- CuV2O6 in P-1, gap: HSE06: r2SCAN+U with the gap of HSE06, with independent particles thickness giving an optical density (OD) of 3 at a wavelength of 193 nm 85 nm, film n at 193 nm 2.42, film k at 193 nm 1.21